Calculated properties

Within HSE06 hybrid DFT, In₂BNP₂ (No. 8) (remark: doubtful) is found to have a calculated band gap of 0.43 eV.